{"formula": "Sr3In2P4", "sg": "Pnnm", "case": "(001) surface, 8.6 Å film", "xc": "DFT-HSE06", "specific surface energy [J m⁻²]": 0.83}